| Formula | Symmetry | Case | Functional | Remark | Result |
|---|---|---|---|---|---|
| Ta3NbO10 | Pm, monoclinic | - | DFT-LDA | - | energy of formation -3.20 eV per atom |
| NbSi3C2Ge2 | P3m1, trigonal | - | DFT (PBEsol) | - | lattice constant a 3.043 Å; lattice constant c 28.61 Å; density 5.013 g/cm³; mean distance to the nearest neighbour 2.137 Å; shortest distance from Si to its first shell of neighbours 1.838 Å |
| CoMg3O4 | Pm, monoclinic | - | rigid-ion Morse (force field) | - | bulk modulus 117 GPa |
| Pt2SiGe | Pmc21 | -0.75% uniaxial strain along [100] | DFT (PBEsol) | - | density of states within about 0.2 eV of the Fermi level 0.234 states/eV per atom |
| Zn2Ta2O7 | Fd-3m, cubic | - | MACE-MPA-0+D3(BJ) (machine-learned potential) | - | shear modulus (Hill average) 73.44 GPa; Young's modulus (Hill average) 188.8 GPa; elastic constant C11 268.9 GPa; elastic constant C12 85.11 GPa; elastic constant C44 63.18 GPa; Poisson's ratio (Hill average) 0.285 |
| TiRu2NbO8 | Cmmm | - | optB88-vdW | doubtful: it includes the strain energy of another functional's geometry | energy of formation -2.35 eV per atom |
| Pb2SnS4 | Ama2, orthorhombic | - | DFT (PBE) | - | calculated smallest direct gap 1.837 eV |
| CoNi3Ge8 | P4/mmm | - | DFT-LDA | - | density 7.719 g/cm³; mean distance to the nearest neighbour 2.416 Å; lattice constant a 3.946 Å; lattice constant c 11.28 Å; mean distance from the Ge site to its first shell of neighbours 2.582 Å |
| trisodium arsenide | P6_3/mmc, hexagonal | - | DFT (PBEsol) | - | shear modulus (Hill average) 13.89 GPa; Young's modulus (Hill average) 34.79 GPa; elastic constant C11 46.33 GPa; elastic constant C12 19.39 GPa; elastic constant C13 5.88 GPa; elastic constant C33 56.19 GPa |
| Fe5CoB6 | Amm2, orthorhombic | (100)-plane biaxial strain: +1.2% | PET-OMat-S (machine-learned potential) | - | volume 8.0 Å³ per atom |
| SnCuO2 | - | sheet | PET-MAD-S 1.6 (machine-learned potential) | - | lowest optical phonon at the zone centre (negative if imaginary) 160.2 cm⁻¹ |
| ScTaFe4 | P-6m2, hexagonal | moments aligned ferromagnetically | DFT (PBE) | - | calculated band gap 0.00 eV |
| TaNbAs2O10 | Pm, monoclinic | - | PET-OMat-S+D3(BJ) (machine-learned potential) | without LO-TO splitting | top optical phonon 860 cm⁻¹ |
| CdPdO2 | Pmna, orthorhombic | - | DFT (PBE) | - | lattice constant a 5.553 Å; lattice constant b 4.535 Å; lattice constant c 4.640 Å; density 7.129 g/cm³; mean distance to the nearest neighbour 2.090 Å |
| cobaltous chloride | - | nanosheet, uniaxial Δa/a0 = -1.5%, with a the shortest lattice vector | DFT (PBE) | - | largest spin moment on one atom 2.506 μB |
| W2S3Se | - | nanosheet | DFT-LDA | doubtful | electron affinity 4.11 eV |
| FeNiSi4 | R-3m, rhombohedral | - | PET-OMat-S (machine-learned potential) | - | volume 13.1 Å³ per atom |
| Mg8S3Se3Te2 | P3m1, trigonal | - | PET-OMat-S (machine-learned potential) | - | lowest optical phonon at the zone centre (negative if imaginary) 22.70 cm⁻¹ |
| BaHfNi4Al6 | P6/mmm, hexagonal | (0001)-plane biaxial strain: -1.2% | DFT (PBEsol) | - | density of states within about 0.4 eV of the Fermi level 0.563 states/eV per atom; energy relative to the unstrained cell 2.995 meV/atom; mean in-plane stress, positive in tension -2.574 GPa |
| AlNi | R-3m, rhombohedral | in the AlCu lattice | DFT (PBE) | - | net moment 0.00 μB per atom |
| Hg4CdSeTe4 | I-4, tetragonal | - | DFT (PBEsol) | - | energy of formation -0.19 eV per atom |
| In3GaTe2Se2 | P3m1, trigonal | uniaxial strain ε = -0.5% along [1-100] | PBE+D3(BJ) | - | calculated smallest direct gap 0.213 eV |
| LiCuPO4 | R-3, rhombohedral | - | PET-OMat-S (machine-learned potential) | not the ground state | volume 11.5 Å³ per atom |
| MgEu4Tl | Fmmm, orthorhombic | - | PBE+U | - | net moment 4.98 μB per atom |
| Li3Cu3PAs | P3m1 | +2% uniaxial strain along [1-100], other dimensions held | RPBE | - | density of states within about 0.2 eV of the Fermi level 0.054 states/eV per atom |
| MgZn2O3 | Cm, monoclinic | (010) biaxial strain, ε∥ = +2%, ε⊥ = 0 | rigid-ion Morse (force field) | - | energy relative to the unstrained cell 8.211 meV/atom; mean in-plane stress, positive in tension 5.362 GPa |
| tungsten(IV) sulfide | - | nanosheet, +3.2% in-plane uniaxial strain perpendicular to the shortest lattice vector | DFT (PBEsol) | - | energy relative to the unstrained cell 12.63 meV/atom; uniaxial stress, positive in tension 4.306 N/m |
| Ga2Al2AsSb3 | R3m, rhombohedral | uniaxial strain ε = -2.25% along [0001] | DFT (PBEsol) | without LO-TO splitting | top optical phonon 337 cm⁻¹ |
| FePtPdNi | R3m | -1% biaxial strain in the (10-10) plane | DFT (PBEsol) | - | lattice constant a 2.680 Å; lattice constant c 25.21 Å; density 13.34 g/cm³; mean distance to the nearest neighbour 2.506 Å; shortest distance from Pt to its first shell of neighbours 2.617 Å; longest distance from Pt to its first shell of neighbours 2.814 Å |
| In3AlP2As2 | Cm | - | AM05 | - | calculated band gap 0.55 eV |
| LiBaGaP2 | I-4m2, tetragonal | uniaxial strain ε = +2% along [001] | DFT (PBE) | - | calculated smallest direct gap 0.726 eV |
| α-cristobalite gallium(III) phosphate | - | +1.6% [010] uniaxial strain, lateral dimensions fixed | DFT-LDA | - | hole mass (harmonic mean over directions) 3.357 m_e |